Calculated properties

Formula & Space group & Case & Method & Result \\
\hline
Ga4 Sr1 & #139 & Ga-site Cd ($\mathrm{Cd_{Ga}}$) (4-fold site), 2.78% Cd doping & PBEsol & lattice constant a 4.419 Å; cell parameter along the c axis 10.61 Å; average distance from the dopant site to its 4 nearest neighbors 2.697 Å; relative variation of the volume per atom 0.775 % \\
In3 P2 Sb1 & #119 & (100) surface plane, 6.6-Å-thick slab & PBE & average nearest-neighbour interatomic distance 2.627 Å; extent of the slab's atomic coordinates along the surface normal 5.245 Å; shortest interatomic distance d$_{min}$ 2.573 Å \\